Relaxed structures from a DFT study of an adlayer of EtCp on Al-terminated NiAl(100)

They can include metastable forms and reference structures, such as a clean host or a free molecule. Learned potentials proposed many of the starting structures, and made any amorphous part.

A slab (Al48C28H36Ni36), relaxed in rev-vdW-DF2 with the first 48 atoms held:
148
Lattice="10.3862 0 0 -3.9947 9.5872 0 0 0 30" pbc="T T F"
Al 1.997 0.4 6
Al 5.992 1.198 6
Al -0.399 1.997 6
Al 3.595 2.796 6
Al 7.59 3.595 6
Al 1.198 4.394 6
Al 5.193 5.193 6
Al -1.198 5.992 6
Al 2.796 6.791 6
Al 6.791 7.59 6
Al 0.399 8.389 6
Al 4.394 9.188 6
Ni 0 0 7.44
Ni 3.995 0.799 7.44
Ni 7.989 1.598 7.44
Ni 1.598 2.397 7.44
Ni 5.593 3.196 7.44
Ni -0.799 3.995 7.44
Ni 3.196 4.794 7.44
Ni 7.19 5.593 7.44
Ni 0.799 6.392 7.44
Ni 4.794 7.19 7.44
Ni -1.598 7.989 7.44
Ni 2.397 8.788 7.44
Al 1.997 0.4 8.881
Al 5.992 1.198 8.881
Al -0.399 1.997 8.881
Al 3.595 2.796 8.881
Al 7.59 3.595 8.881
Al 1.198 4.394 8.881
Al 5.193 5.193 8.881
Al -1.198 5.992 8.881
Al 2.796 6.791 8.881
Al 6.791 7.59 8.881
Al 0.399 8.389 8.881
Al 4.394 9.188 8.881
Ni 0 0 10.321
Ni 3.995 0.799 10.321
Ni 7.989 1.598 10.321
Ni 1.598 2.397 10.321
Ni 5.593 3.196 10.321
Ni -0.799 3.995 10.321
Ni 3.196 4.794 10.321
Ni 7.19 5.593 10.321
Ni 0.799 6.392 10.321
Ni 4.794 7.19 10.321
Ni -1.598 7.989 10.321
Ni 2.397 8.788 10.321
Al 1.997 0.388 11.736
Al 5.999 1.211 11.728
Al -0.385 1.976 11.74
Al 3.604 2.805 11.738
Al 7.568 3.614 11.748
Al 1.197 4.4 11.724
Al -1.228 5.999 11.731
Al 2.814 6.781 11.726
Al 0.377 8.398 11.74
Al 4.417 9.175 11.737
Al 5.195 5.202 11.762
Al 6.795 7.578 11.78
Ni 8.004 1.613 13.134
Ni -0.818 3.989 13.084
Ni 2.394 8.769 13.073
Ni 4.037 0.834 13.176
Ni 1.601 2.418 13.166
Ni 5.584 3.214 13.233
Ni 3.194 4.785 13.205
Ni 0.774 6.408 13.156
Ni 7.131 5.578 13.323
Ni 4.843 7.198 13.29
Ni -1.612 7.968 13.267
Ni -3.973 9.539 13.265
Al 2.042 0.444 14.485
Al 1.196 4.405 14.533
Al -1.193 5.93 14.523
Al 2.763 6.82 14.522
Al 4.366 9.233 14.535
Al 6.027 1.159 14.559
Al -0.387 2.008 14.59
Al 3.571 2.795 14.602
Al 0.393 8.41 14.602
Al 7.61 3.512 14.651
Al 5.105 5.191 14.659
Al 6.878 7.611 14.785
C 6.155 0.28 16.402
C -0.533 2.936 16.402
C 0.463 4.135 16.42
H 4.88 2.244 16.464
C 1.181 8.626 16.475
C 3.594 9.288 16.483
C 4.248 3.126 16.643
C 8.415 3.549 16.582
H 5.653 8.128 16.561
H 6 4.504 16.687
C -1.707 5.006 16.696
C -0.371 5.314 16.695
C 2.123 7.456 16.659
H 0.617 0.723 16.788
C 4.908 4.441 16.794
C 3.428 7.888 16.776
H 7.924 5.747 16.94
H -0.01 6.31 16.94
C 6.715 8.059 16.853
H 1.843 6.461 17.009
H 4.237 7.211 17.027
H 8.34 0.228 17.087
H 1.318 4.024 17.098
H 5.978 0.931 17.275
H -0.337 2.267 17.256
C -3.285 9.392 17.364
H 3.664 0.181 17.476
H -0.677 8.06 17.513
C 0.151 8.784 17.608
C 3.269 3.046 17.67
H 7.834 1.897 17.834
H 2.613 2.189 17.816
C 7.752 2.991 17.866
H 6.676 3.207 17.921
C 4.287 5.046 17.923
C 6.835 7.204 18.049
H 6.568 6.154 18.114
C 3.271 4.225 18.436
H 4.584 5.984 18.384
C -2.982 9.326 18.704
C 0.739 8.683 19.019
H 1.057 1.826 19.101
C -3.118 7.948 19.114
H -0.89 3.309 19.165
C 8.409 3.492 19.162
H 1.393 4.926 19.198
H 1.152 7.679 19.205
H 1.554 9.409 19.175
H 8.258 4.575 19.302
C 1.294 0.887 19.627
C 2.364 4.561 19.587
H -0.032 8.869 19.782
H 2.371 0.938 19.88
H 7.98 2.976 20.034
H 3.117 6.565 20.049
H 2.126 3.637 20.138
H -2.946 7.566 20.121
C 2.942 5.6 20.549
H 9.786 0.793 20.702
C 0.477 0.831 20.923
H 3.902 5.26 20.967
H 2.251 5.783 21.384
H 0.667 1.719 21.545
H -3.266 9.531 21.521

A slab (Al48C28H36Ni36), relaxed in rev-vdW-DF2 with the first 48 atoms held:
148
Lattice="10.3862 0 0 -3.9947 9.5872 0 0 0 30" pbc="T T F"
Al 1.997 0.4 6
Al 5.992 1.198 6
Al -0.399 1.997 6
Al 3.595 2.796 6
Al 7.59 3.595 6
Al 1.198 4.394 6
Al 5.193 5.193 6
Al -1.198 5.992 6
Al 2.796 6.791 6
Al 6.791 7.59 6
Al 0.399 8.389 6
Al 4.394 9.188 6
Ni 0 0 7.44
Ni 3.995 0.799 7.44
Ni 7.989 1.598 7.44
Ni 1.598 2.397 7.44
Ni 5.593 3.196 7.44
Ni -0.799 3.995 7.44
Ni 3.196 4.794 7.44
Ni 7.19 5.593 7.44
Ni 0.799 6.392 7.44
Ni 4.794 7.19 7.44
Ni -1.598 7.989 7.44
Ni 2.397 8.788 7.44
Al 1.997 0.4 8.881
Al 5.992 1.198 8.881
Al -0.399 1.997 8.881
Al 3.595 2.796 8.881
Al 7.59 3.595 8.881
Al 1.198 4.394 8.881
Al 5.193 5.193 8.881
Al -1.198 5.992 8.881
Al 2.796 6.791 8.881
Al 6.791 7.59 8.881
Al 0.399 8.389 8.881
Al 4.394 9.188 8.881
Ni 0 0 10.321
Ni 3.995 0.799 10.321
Ni 7.989 1.598 10.321
Ni 1.598 2.397 10.321
Ni 5.593 3.196 10.321
Ni -0.799 3.995 10.321
Ni 3.196 4.794 10.321
Ni 7.19 5.593 10.321
Ni 0.799 6.392 10.321
Ni 4.794 7.19 10.321
Ni -1.598 7.989 10.321
Ni 2.397 8.788 10.321
Al 2 0.4 11.736
Al -0.386 1.975 11.746
Al 1.196 4.391 11.736
Al 5.192 5.184 11.744
Al -1.211 5.993 11.736
Al 2.816 6.769 11.72
Al 0.376 8.404 11.745
Al 4.408 9.204 11.742
Al 6.009 1.208 11.752
Al 3.604 2.791 11.758
Al 7.561 3.607 11.75
Al 6.79 7.603 11.762
Ni -0.823 3.957 13.099
Ni 0.8 6.41 13.125
Ni 2.401 8.756 13.08
Ni 4.055 0.827 13.206
Ni 8.017 1.647 13.228
Ni 1.601 2.423 13.208
Ni 3.188 4.733 13.238
Ni 7.184 5.642 13.228
Ni 4.804 7.22 13.216
Ni -1.633 7.976 13.245
Ni 5.569 3.165 13.284
Ni -3.988 9.57 13.269
Al 2.038 0.426 14.459
Al 5.162 5.207 14.5
Al -1.149 5.997 14.536
Al 2.768 6.782 14.514
Al 6.044 1.15 14.628
Al 7.593 3.648 14.615
Al 1.182 4.412 14.566
Al 0.401 8.406 14.62
Al 4.381 9.206 14.556
Al -0.382 2.022 14.655
Al 3.569 2.777 14.725
Al 6.762 7.603 14.755
C 6.219 0.156 16.421
C 0.313 4.239 16.372
C -0.932 5.195 16.364
C 1.221 8.528 16.502
C 3.645 9.119 16.475
C 8.265 4.258 16.6
H -2.242 7.312 16.601
C 2.127 7.328 16.638
H 4.602 1.889 16.731
C -0.271 2.838 16.678
H 5.617 4.309 16.703
C 3.455 7.708 16.732
C 3.963 2.78 16.813
C 7.134 7.713 16.824
H 1.767 6.342 16.95
H 1.355 0.304 16.985
H 4.282 7.036 16.959
C 8.78 3.048 17.128
C 4.642 4.045 17.114
H 7.399 4.679 17.107
H 4.421 9.584 17.095
H 0.345 2.127 17.232
H 1.008 4.506 17.182
H -0.868 5.903 17.21
H 6.061 0.797 17.301
C -3.142 9.042 17.455
H -0.374 9.537 17.56
H -0.452 7.789 17.679
C 0.251 8.638 17.692
C 2.906 2.699 17.813
H 6.25 5.852 17.801
C 6.485 6.906 17.87
H 2.258 1.839 17.957
H 6.977 2.251 17.958
C 3.969 4.683 18.139
C 8.045 2.331 18.209
H 8.44 1.323 18.39
C 2.89 3.845 18.582
H 4.211 5.652 18.571
C -3.659 9.021 18.728
C 6.237 7.679 18.968
C 0.919 8.689 19.072
H 1.591 9.556 19.176
H 0.214 1.503 19.273
H 1.517 7.783 19.262
H 7.689 4.157 19.372
H 1.36 5.09 19.424
C 8.158 3.171 19.501
C 1.951 4.194 19.698
C 0.378 0.529 19.76
H -1.179 3.33 19.789
H 1.224 3.377 19.829
H 5.753 7.341 19.886
H 0.157 8.763 19.863
H 1.399 0.583 20.182
H 7.648 2.651 20.325
H 8.737 0.258 20.537
C 9.769 0.355 20.909
H 3.378 5.299 20.932
C 2.669 4.463 21.027
H 3.239 3.578 21.346
H 6 9.043 21.499
H 9.805 1.216 21.592
H 1.952 4.719 21.82

A slab (Al48C35H45Ni36), relaxed in rev-vdW-DF2 with the first 48 atoms held:
164
Lattice="10.3862 0 0 -3.9947 9.5872 0 0 0 30" pbc="T T F"
Al 1.997 0.4 6
Al 5.992 1.198 6
Al -0.399 1.997 6
Al 3.595 2.796 6
Al 7.59 3.595 6
Al 1.198 4.394 6
Al 5.193 5.193 6
Al -1.198 5.992 6
Al 2.796 6.791 6
Al 6.791 7.59 6
Al 0.399 8.389 6
Al 4.394 9.188 6
Ni 0 0 7.44
Ni 3.995 0.799 7.44
Ni 7.989 1.598 7.44
Ni 1.598 2.397 7.44
Ni 5.593 3.196 7.44
Ni -0.799 3.995 7.44
Ni 3.196 4.794 7.44
Ni 7.19 5.593 7.44
Ni 0.799 6.392 7.44
Ni 4.794 7.19 7.44
Ni -1.598 7.989 7.44
Ni 2.397 8.788 7.44
Al 1.997 0.4 8.881
Al 5.992 1.198 8.881
Al -0.399 1.997 8.881
Al 3.595 2.796 8.881
Al 7.59 3.595 8.881
Al 1.198 4.394 8.881
Al 5.193 5.193 8.881
Al -1.198 5.992 8.881
Al 2.796 6.791 8.881
Al 6.791 7.59 8.881
Al 0.399 8.389 8.881
Al 4.394 9.188 8.881
Ni 0 0 10.321
Ni 3.995 0.799 10.321
Ni 7.989 1.598 10.321
Ni 1.598 2.397 10.321
Ni 5.593 3.196 10.321
Ni -0.799 3.995 10.321
Ni 3.196 4.794 10.321
Ni 7.19 5.593 10.321
Ni 0.799 6.392 10.321
Ni 4.794 7.19 10.321
Ni -1.598 7.989 10.321
Ni 2.397 8.788 10.321
Al 5.99 1.206 11.734
Al -0.376 2.008 11.74
Al 7.587 3.604 11.748
Al 1.194 4.41 11.726
Al 2.778 6.768 11.744
Al 0.371 8.413 11.749
Al 4.409 9.165 11.721
Al 2.001 0.387 11.765
Al 3.593 2.805 11.756
Al 5.225 5.197 11.763
Al -1.225 5.99 11.77
Al 6.801 7.571 11.775
Ni 8.027 1.592 13.119
Ni 2.39 8.759 13.088
Ni 0.002 0.005 13.213
Ni 4.017 0.846 13.22
Ni 1.591 2.41 13.239
Ni 5.593 3.209 13.243
Ni -0.826 4.001 13.213
Ni 3.277 4.8 13.213
Ni 0.7 6.494 13.23
Ni 4.742 7.153 13.245
Ni -1.565 7.941 13.276
Ni 7.212 5.503 13.354
Al 1.223 4.475 14.404
Al 6.045 1.189 14.53
Al 6.78 7.592 14.534
Al 4.385 9.186 14.497
Al 2.002 0.375 14.556
Al -0.385 1.98 14.601
Al 3.544 2.815 14.641
Al 2.713 6.8 14.603
Al 7.627 3.445 14.666
Al 5.186 5.195 14.69
Al 0.43 8.503 14.712
Al -1.217 5.947 14.753
H 0.088 3.444 16.348
C 6.27 0.374 16.364
H -0.618 7.253 16.494
C 3.698 9.447 16.488
H 4.544 2.189 16.642
C -0.669 2.667 16.56
H 6.107 4.163 16.628
C 2.37 7.526 16.614
C 1.355 8.697 16.564
C 4.099 3.196 16.682
C 5.032 4.352 16.728
H 8.214 4.312 16.797
C -1.042 6.27 16.794
C 3.664 8.081 16.782
H 8.507 0.469 16.876
C 8.351 3.216 16.853
H 4.558 7.505 17.026
H 6.084 1.114 17.159
H 0.901 5.142 17.179
H 2.116 6.619 17.166
C -0.056 5.495 17.567
H 7.399 7.165 17.586
C -0.328 1.826 17.668
C 3.147 3.431 17.724
H 4.009 0.249 17.797
H 0.589 1.245 17.765
C 4.609 5.155 17.817
C -2.134 6.508 17.774
C 0.581 8.887 17.888
H 2.326 2.76 17.985
C 7.983 2.667 18.133
H -0.174 8.11 18.063
H 5.159 6.019 18.189
C 3.455 4.617 18.415
H 5.874 2.583 18.546
C 9.025 1.829 18.592
C -0.535 5.263 18.823
H 6.291 0.08 19.022
C 6.797 2.999 18.988
H 6.65 4.09 18.957
C -1.81 5.93 18.982
C 1.474 8.947 19.133
H -2.021 9.44 19.063
H 1.988 5.872 19.348
H 1.923 7.965 19.343
H 5.936 8.294 19.277
H 9.033 1.276 19.53
H -0.054 4.671 19.601
C 2.765 5.145 19.638
C -2.732 9.575 19.878
C 6.41 8.948 20.01
H 0.885 9.235 20.017
H 2.224 4.312 20.116
H 6.941 6.571 20.217
H 4.191 6.701 20.228
C 7.881 6.009 20.309
H 3.302 1.722 20.43
C 6.903 2.533 20.441
H 6.918 1.438 20.526
C 3.714 5.8 20.643
H 7.62 4.998 20.658
H 7.818 2.907 20.924
C 1.463 0.804 21.019
H 6.038 2.898 21.015
H 4.514 5.109 20.951
H -1.365 7.694 21.085
C 2.684 1.603 21.338
C 5.82 9.362 21.262
C -1.627 6.669 21.382
H -0.698 6.1 21.542
H 3.166 6.11 21.545
H 4.854 9.039 21.647
H 2.393 2.62 21.662
C 0.309 0.659 21.87
H -0.112 9.559 22.171
H -2.164 6.722 22.34
C 3.538 0.976 22.457
H 4.42 1.597 22.675
H 0.17 1.154 22.831
H 2.952 0.874 23.382

A slab (Al48C35H45Ni36), relaxed in rev-vdW-DF2 with the first 48 atoms held:
164
Lattice="10.3862 0 0 -3.9947 9.5872 0 0 0 30" pbc="T T F"
Al 1.997 0.4 6
Al 5.992 1.198 6
Al -0.399 1.997 6
Al 3.595 2.796 6
Al 7.59 3.595 6
Al 1.198 4.394 6
Al 5.193 5.193 6
Al -1.198 5.992 6
Al 2.796 6.791 6
Al 6.791 7.59 6
Al 0.399 8.389 6
Al 4.394 9.188 6
Ni 0 0 7.44
Ni 3.995 0.799 7.44
Ni 7.989 1.598 7.44
Ni 1.598 2.397 7.44
Ni 5.593 3.196 7.44
Ni -0.799 3.995 7.44
Ni 3.196 4.794 7.44
Ni 7.19 5.593 7.44
Ni 0.799 6.392 7.44
Ni 4.794 7.19 7.44
Ni -1.598 7.989 7.44
Ni 2.397 8.788 7.44
Al 1.997 0.4 8.881
Al 5.992 1.198 8.881
Al -0.399 1.997 8.881
Al 3.595 2.796 8.881
Al 7.59 3.595 8.881
Al 1.198 4.394 8.881
Al 5.193 5.193 8.881
Al -1.198 5.992 8.881
Al 2.796 6.791 8.881
Al 6.791 7.59 8.881
Al 0.399 8.389 8.881
Al 4.394 9.188 8.881
Ni 0 0 10.321
Ni 3.995 0.799 10.321
Ni 7.989 1.598 10.321
Ni 1.598 2.397 10.321
Ni 5.593 3.196 10.321
Ni -0.799 3.995 10.321
Ni 3.196 4.794 10.321
Ni 7.19 5.593 10.321
Ni 0.799 6.392 10.321
Ni 4.794 7.19 10.321
Ni -1.598 7.989 10.321
Ni 2.397 8.788 10.321
Al 5.975 1.206 11.737
Al 7.585 3.598 11.74
Al 1.181 4.39 11.726
Al 5.23 5.188 11.736
Al 2.769 6.778 11.713
Al 6.814 7.586 11.748
Al 4.424 9.193 11.709
Al 2.005 0.389 11.774
Al -0.38 2.008 11.755
Al 3.586 2.785 11.75
Al -1.225 5.993 11.771
Al 0.376 8.406 11.752
Ni 8 1.611 13.135
Ni 3.256 4.808 13.121
Ni 4.767 7.179 13.144
Ni 2.401 8.767 13.062
Ni 5.59 3.203 13.237
Ni -0.868 4.003 13.231
Ni 0.703 6.453 13.215
Ni 0.073 0.041 13.28
Ni 3.981 0.811 13.271
Ni 1.58 2.343 13.288
Ni 7.219 5.489 13.321
Ni -1.545 7.973 13.296
Al 1.221 4.437 14.399
Al 4.392 9.188 14.44
Al 6.013 1.155 14.53
Al 2.76 6.767 14.5
Al 6.776 7.556 14.456
Al -0.447 2.029 14.643
Al 3.562 2.882 14.576
Al 5.165 5.232 14.607
Al 2.08 0.33 14.732
Al 7.551 3.45 14.703
Al 0.492 8.413 14.746
Al -1.215 5.952 14.759
C 6.237 0.316 16.372
H 1.445 1.582 16.411
H -0.131 3.59 16.387
C 2.625 7.467 16.409
H 6.118 9.15 16.54
C 3.686 9.562 16.544
H 4.483 2.443 16.588
C 4.035 3.453 16.622
H 6.06 4.397 16.596
H -0.806 7.28 16.618
C 3.862 8.195 16.631
C 1.503 8.533 16.567
C -0.832 2.802 16.705
C 4.987 4.588 16.703
C 1.721 0.57 16.775
H 8.451 0.69 16.813
C 8.11 3.226 16.835
C -1.146 6.238 16.821
H 4.818 7.713 16.838
H 8.012 4.333 16.874
H 2.499 6.587 17.049
H 5.915 1.045 17.13
C -3.436 9.37 17.195
H 0.867 5.31 17.327
H 7.149 6.836 17.445
C 3.066 3.703 17.646
C -0.146 5.545 17.654
C -2.317 6.336 17.724
H 2.197 3.085 17.849
C 4.583 5.366 17.821
C -0.487 2.158 17.924
C 2.502 0.692 18.005
C 1.034 8.459 18.028
H 3.395 1.299 18.12
C 7.69 2.69 18.136
H 5.133 6.217 18.224
H 0.562 7.49 18.232
H 0.25 9.2 18.187
H 0.515 1.903 18.255
H 5.572 2.398 18.409
C 3.424 4.828 18.402
C -3.311 9.019 18.514
C 8.777 2.048 18.737
H 6.159 3.982 18.795
C 6.417 2.92 18.889
C -0.668 5.297 18.893
C 1.894 0.008 19.035
H 6.594 0.08 18.993
C -2.01 5.834 18.967
H 2.924 7.932 19.039
H 6.35 8.437 19.084
C 2.122 8.683 19.089
H 1.876 5.896 19.451
H 8.768 1.576 19.719
H -0.161 4.787 19.711
C 2.766 5.285 19.672
H 1.649 3.445 20.085
H 1.675 8.62 20.096
H 6.694 5.231 20.199
C 7.555 5.919 20.23
H 3.464 5.95 20.209
H 7.111 6.926 20.293
C 6.442 2.549 20.373
C -1.577 9.459 20.432
H 6.566 1.47 20.535
H 3.295 0.532 20.551
C 2.362 4.12 20.583
H -1.203 8.428 20.578
H 5.491 2.844 20.842
H 7.253 3.065 20.906
H 3.237 3.516 20.869
H 1.018 1.229 21.412
H -3.492 9.117 21.436
C 1.378 0.193 21.512
H 1.885 4.49 21.503
H -1.628 4.634 21.534
C -2.038 5.655 21.512
H -1.19 6.351 21.607
H 7.708 5.777 22.398
H 1.801 0.073 22.52

A slab (Al48C35H45Ni36), relaxed in rev-vdW-DF2 with the first 48 atoms held:
164
Lattice="10.3862 0 0 -3.9947 9.5872 0 0 0 30" pbc="T T F"
Al 1.997 0.4 6
Al 5.992 1.198 6
Al -0.399 1.997 6
Al 3.595 2.796 6
Al 7.59 3.595 6
Al 1.198 4.394 6
Al 5.193 5.193 6
Al -1.198 5.992 6
Al 2.796 6.791 6
Al 6.791 7.59 6
Al 0.399 8.389 6
Al 4.394 9.188 6
Ni 0 0 7.44
Ni 3.995 0.799 7.44
Ni 7.989 1.598 7.44
Ni 1.598 2.397 7.44
Ni 5.593 3.196 7.44
Ni -0.799 3.995 7.44
Ni 3.196 4.794 7.44
Ni 7.19 5.593 7.44
Ni 0.799 6.392 7.44
Ni 4.794 7.19 7.44
Ni -1.598 7.989 7.44
Ni 2.397 8.788 7.44
Al 1.997 0.4 8.881
Al 5.992 1.198 8.881
Al -0.399 1.997 8.881
Al 3.595 2.796 8.881
Al 7.59 3.595 8.881
Al 1.198 4.394 8.881
Al 5.193 5.193 8.881
Al -1.198 5.992 8.881
Al 2.796 6.791 8.881
Al 6.791 7.59 8.881
Al 0.399 8.389 8.881
Al 4.394 9.188 8.881
Ni 0 0 10.321
Ni 3.995 0.799 10.321
Ni 7.989 1.598 10.321
Ni 1.598 2.397 10.321
Ni 5.593 3.196 10.321
Ni -0.799 3.995 10.321
Ni 3.196 4.794 10.321
Ni 7.19 5.593 10.321
Ni 0.799 6.392 10.321
Ni 4.794 7.19 10.321
Ni -1.598 7.989 10.321
Ni 2.397 8.788 10.321
Al 6.003 1.206 11.741
Al 7.595 3.596 11.724
Al 4.411 9.155 11.739
Al 2.002 0.392 11.758
Al -0.375 2.014 11.752
Al 3.572 2.81 11.752
Al 1.199 4.413 11.751
Al 5.203 5.198 11.754
Al -1.214 5.978 11.774
Al 2.775 6.767 11.752
Al 6.791 7.589 11.757
Al 0.373 8.409 11.756
Ni 8.049 1.553 13.145
Ni 2.389 8.767 13.105
Ni 0.001 0.045 13.225
Ni 4.04 0.869 13.205
Ni 5.542 3.209 13.199
Ni 1.577 2.415 13.265
Ni -0.776 3.981 13.262
Ni 3.27 4.795 13.254
Ni 7.168 5.571 13.266
Ni 0.7 6.487 13.258
Ni 4.737 7.129 13.272
Ni -1.581 7.923 13.274
Al 7.587 3.514 14.436
Al 2.025 0.38 14.511
Al 1.227 4.475 14.48
Al 6.762 7.614 14.504
Al 6.064 1.212 14.582
Al 2.713 6.809 14.598
Al 4.394 9.172 14.557
Al -0.407 1.975 14.715
Al 3.553 2.806 14.667
Al 5.208 5.165 14.728
Al -1.266 5.909 14.748
Al 0.414 8.522 14.68
C 6.238 0.363 16.419
H -0.613 7.223 16.45
C 3.637 9.287 16.457
H 0.5 3.016 16.624
C 1.194 8.786 16.598
H 4.588 2.156 16.708
C 4.164 3.171 16.687
H 6.217 4.078 16.748
C -1.243 6.358 16.749
C -0.281 2.239 16.759
C 5.139 4.296 16.776
C 2.062 7.567 16.77
C 3.403 7.898 16.785
H 4.204 7.193 17.009
H 8.406 0.188 17.058
H 8.369 3.678 17.067
H 1.68 6.605 17.114
H -3.141 7.602 17.108
H 6.152 1.081 17.253
C 8.887 2.775 17.394
C -2.423 6.866 17.489
H 1.056 0.565 17.555
C 3.146 3.47 17.647
H 0.404 5.023 17.571
H 3.962 0.553 17.734
C 0.158 1.175 17.683
C 4.662 5.133 17.827
C -0.513 5.58 17.763
H -0.657 8.507 17.806
C 0.279 9.083 17.813
H 2.294 2.827 17.875
H 5.22 5.983 18.217
C 3.433 4.67 18.326
C 8.612 2.092 18.551
C 9.655 1.093 18.724
C -2.38 6.429 18.792
C -1.186 5.622 18.95
H 1.726 5.742 19.056
H 6.987 3.311 19.181
C 0.968 8.85 19.163
H 1.972 9.302 19.195
H 6.715 1.586 19.417
H 1.082 7.774 19.355
C 7.483 2.376 19.497
C 2.629 5.249 19.453
H 6.253 7.41 19.521
H 9.717 0.389 19.557
H 2.402 1.111 19.747
H 3.696 7.137 19.761
H -0.882 5.12 19.87
C 7.071 6.778 19.909
H 0.378 9.273 19.988
H 2.256 4.415 20.07
H 6.598 5.857 20.298
C 3.387 6.243 20.328
C 2.56 1.78 20.592
H 4.755 2.106 20.604
H -2.177 8.456 20.733
H 4.285 5.782 20.763
C 3.772 2.292 21.035
C 7.917 2.485 20.962
H 8.68 3.266 21.096
C -2.617 7.504 21.067
H 2.748 6.582 21.157
H 8.343 1.537 21.326
H 0.451 2.072 21.354
C 1.511 2.296 21.454
H -1.805 6.892 21.487
H 7.06 2.729 21.606
H 7.06 7.724 21.878
C 3.511 3.124 22.173
C 2.101 3.111 22.411
H 5.348 4.199 22.372
C 4.535 3.808 23.011
H 1.596 3.646 23.214
H 4.083 4.673 23.523
H 5.626 1.999 23.584
C 5.15 2.865 24.066
H 4.372 2.486 24.743
H 5.909 3.391 24.665

A slab (Al48C35H45Ni36), relaxed in rev-vdW-DF2 with the first 48 atoms held:
164
Lattice="10.3862 0 0 -3.9947 9.5872 0 0 0 30" pbc="T T F"
Al 1.997 0.4 6
Al 5.992 1.198 6
Al -0.399 1.997 6
Al 3.595 2.796 6
Al 7.59 3.595 6
Al 1.198 4.394 6
Al 5.193 5.193 6
Al -1.198 5.992 6
Al 2.796 6.791 6
Al 6.791 7.59 6
Al 0.399 8.389 6
Al 4.394 9.188 6
Ni 0 0 7.44
Ni 3.995 0.799 7.44
Ni 7.989 1.598 7.44
Ni 1.598 2.397 7.44
Ni 5.593 3.196 7.44
Ni -0.799 3.995 7.44
Ni 3.196 4.794 7.44
Ni 7.19 5.593 7.44
Ni 0.799 6.392 7.44
Ni 4.794 7.19 7.44
Ni -1.598 7.989 7.44
Ni 2.397 8.788 7.44
Al 1.997 0.4 8.881
Al 5.992 1.198 8.881
Al -0.399 1.997 8.881
Al 3.595 2.796 8.881
Al 7.59 3.595 8.881
Al 1.198 4.394 8.881
Al 5.193 5.193 8.881
Al -1.198 5.992 8.881
Al 2.796 6.791 8.881
Al 6.791 7.59 8.881
Al 0.399 8.389 8.881
Al 4.394 9.188 8.881
Ni 0 0 10.321
Ni 3.995 0.799 10.321
Ni 7.989 1.598 10.321
Ni 1.598 2.397 10.321
Ni 5.593 3.196 10.321
Ni -0.799 3.995 10.321
Ni 3.196 4.794 10.321
Ni 7.19 5.593 10.321
Ni 0.799 6.392 10.321
Ni 4.794 7.19 10.321
Ni -1.598 7.989 10.321
Ni 2.397 8.788 10.321
Al 5.976 1.206 11.737
Al 7.585 3.598 11.74
Al 1.182 4.39 11.726
Al 5.231 5.188 11.736
Al 2.77 6.778 11.713
Al 6.815 7.585 11.749
Al 4.424 9.193 11.709
Al 2.005 0.389 11.774
Al -0.38 2.007 11.755
Al 3.586 2.786 11.751
Al -1.224 5.993 11.771
Al 0.377 8.407 11.752
Ni 8 1.611 13.135
Ni 3.257 4.809 13.122
Ni 4.769 7.18 13.145
Ni 2.402 8.768 13.062
Ni 5.59 3.204 13.237
Ni -0.866 4.002 13.23
Ni 0.705 6.453 13.213
Ni 0.074 0.039 13.281
Ni 3.981 0.813 13.271
Ni 1.581 2.342 13.288
Ni 7.22 5.489 13.321
Ni -1.544 7.974 13.296
Al 1.222 4.437 14.397
Al 4.393 9.188 14.44
Al 6.014 1.157 14.53
Al 2.761 6.768 14.501
Al 6.778 7.555 14.458
Al -0.446 2.027 14.643
Al 3.562 2.883 14.577
Al 5.167 5.233 14.608
Al 2.082 0.33 14.734
Al 7.553 3.451 14.702
Al 0.493 8.414 14.745
Al -1.212 5.952 14.756
C 6.239 0.319 16.372
H 1.445 1.58 16.413
H -0.128 3.586 16.385
C 2.626 7.469 16.41
H 6.121 9.145 16.542
C 3.687 9.564 16.545
H 4.481 2.444 16.588
C 4.038 3.455 16.626
H 6.066 4.39 16.592
H -0.785 7.276 16.61
C 3.863 8.197 16.631
C 1.504 8.536 16.567
C -0.83 2.8 16.704
C 4.994 4.588 16.7
C 1.722 0.568 16.777
H 8.453 0.692 16.813
C 8.113 3.228 16.835
C -1.126 6.235 16.816
H 4.819 7.715 16.839
H 8.019 4.334 16.873
H 5.917 1.048 17.131
H 2.5 6.59 17.052
C -3.434 9.366 17.198
H 0.89 5.304 17.306
H 7.176 6.838 17.456
C -0.122 5.539 17.64
C 3.075 3.709 17.653
C -2.29 6.335 17.727
C 4.597 5.369 17.819
C -0.485 2.156 17.923
H 2.205 3.093 17.862
C 2.501 0.693 18.008
C 1.033 8.462 18.027
H 3.392 1.303 18.124
C 7.693 2.693 18.136
H 5.151 6.22 18.217
H 0.562 7.493 18.233
H 0.249 9.203 18.185
H 0.516 1.901 18.254
H 5.574 2.414 18.412
C 3.439 4.836 18.405
C -3.309 9.016 18.517
C 8.78 2.049 18.737
H 6.171 3.993 18.801
C 6.423 2.929 18.892
C -0.634 5.289 18.882
C 1.894 0.009 19.039
H 6.588 0.087 18.993
C -1.974 5.83 18.967
H 2.925 7.941 19.038
H 6.354 8.431 19.086
C 2.12 8.689 19.089
H 1.895 5.905 19.457
H 8.77 1.577 19.719
H -0.124 4.776 19.695
C 2.788 5.298 19.677
H 1.681 3.456 20.107
H 1.673 8.624 20.096
H 6.733 5.234 20.208
C 7.6 5.915 20.236
H 3.487 5.969 20.205
H 7.164 6.926 20.306
C 6.449 2.554 20.375
C -1.579 9.463 20.436
H 6.57 1.474 20.535
H 3.29 0.54 20.556
C 2.393 4.137 20.598
H -1.2 8.434 20.584
H 5.499 2.852 20.846
H 7.262 3.066 20.909
H 3.272 3.54 20.884
H 1.008 1.228 21.413
H -3.493 9.112 21.437
C 1.373 0.193 21.514
H 1.918 4.512 21.517
H -1.582 4.615 21.524
C -1.985 5.639 21.511
H -1.132 6.329 21.603
H 7.769 5.76 22.402
H 1.794 0.076 22.523
